compound; system; theory; length of the shortest bond between Ce and the ligand's O [Å]; longest bond length from Ce to the ligand's O [Å]; Ce–OH bond length [Å]; d_min(Ce–OH2) [Å]; maximum Ce–O distance to coordinated water [Å]
aqueous [Ce(NO3)(OH)(H2O)6]²⁺; "distorted capped square antiprismatic, singlet, ligand bound by 2 O; ligand, in any protonation state: nitrate"; B3LYP-D4/C-PCM with no outer waters; 2.561; 2.573; 2.047; 2.485; 2.555